{"formula": "B_1 on Al(111)", "xc": "r²SCAN+rVV10", "remark": "not checked against measurements; the adatom is metastable, as it's lower once it enters or rearranges the surface", "E_ads (vs. isolated atom, negative = bound) [eV]": -4.610}
{"formula": "CH3CC* → CH2CC* + H* on the Al-terminated Ni2Al3(10-11) surface", "xc": "harmonic transition-state theory on r²SCAN+rVV10//rev-vdW-DF2", "remark": "the same calculation in rev-vdW-DF2 missed its lab check on barriers", "log10 of the rate constant of the forward reaction in s⁻¹ at 200 °C": 1.0, "log10 of the rate constant of the forward reaction in s⁻¹ at 300 °C": 3.1, "log10 of the rate constant of the forward reaction in s⁻¹ at 400 °C": 4.5, "lg(k_rev/s⁻¹) at 300 °C, site-normalised, unit coverages": 1.6}
{"formula": "fluorinated monoclinic HfO2(-111) with a surface F density of 18.3 × 10¹⁴ cm⁻²", "case": "surface Hf atom (bonded to 4 F and 4 O; 2.3 Å below the adsorbate-free surface's top heavy atom) beside intact adsorbed N2H4, coverage = 0.76/nm2", "xc": "HSE06 ΔSCF on r²SCAN+rVV10 geometries", "remark": "its lab check passed, but had no case like this; the surface is metastable, as it has a lower form; a bond of the surface opens; less sure for a transition metal in a compound", "E_B(Hf 4f7/2) − E_B(substrate Hf 4f7/2) [eV]": 0.96}
{"formula": "bare AlN(10-10)", "case": "ordered monolayer of the phosphonic acid C11H25O4P (R-PO(OH)2 → RPO3H* + H*, R = 11-hydroxyundecyl, H* on a surface anion)", "xc": "r²SCAN+rVV10 on rev-vdW-DF2 geometries", "remark": "this kind of calculation missed its lab check; at one density or more, protons moved, so the layer isn't quite the equation's product; at one density or more, the molecules pull a cation off the surface, and may etch it", "packing density with the lowest energy per molecule among 2.59, 3.24 and 4.32 [molecules/nm²]": 2.59}